We ran PBEsol ΔSCF on r2SCAN+rVV10 geometries on a surface Zn atom (bonded to 4 O; 2.6 Å below the adsorbate-free surface's top heavy atom) beside intact adsorbed ZnCl2 on amorphous InGaZnO4 with 6.9 OH per nm² (coverage 0.86 per nm²) (remark: its lab check passed, but had no case like this; one small patch, and a learned potential made the glass; the surface is metastable, as it has a lower form; a bond of the surface opens) and found that its core-level Zn 2p3/2 binding-energy shift (relative to the substrate's own line) is 0.06 eV.